NiMnO2F2 in P2/c, no. 13 was studied in Boltzmann equation in r2SCAN+U (remark: without scattering by spins), where its ratio of the best direction's lattice thermal conductivity to the worst's at 300 K by the Boltzmann equation in r2SCAN+U equals 1.45, its lattice thermal conductivity in its worst direction at 300 K by the Boltzmann equation in r2SCAN+U equals 13.32 W/(m K), its mean lattice thermal conductivity at 300 K by the Boltzmann equation in r2SCAN+U equals 15.50 W/(m K) and its mean lattice thermal conductivity in r2SCAN+U at 300 K in grains of 20 nm equals 6.07 W/(m K).
Within Boltzmann equation in r2SCAN+U, Dy2MnPdO6 (dysprosium manganese palladium oxide) in P21/c, no. 14 (remark: without scattering by spins) is found to have a ratio of the best direction's lattice thermal conductivity to the worst's at 300 K by the Boltzmann equation in r2SCAN+U of 1.34, a lattice thermal conductivity in its worst direction at 300 K by the Boltzmann equation in r2SCAN+U of 3.87 W/(m K) and a mean lattice thermal conductivity at 300 K by the Boltzmann equation in r2SCAN+U of 4.60 W/(m K).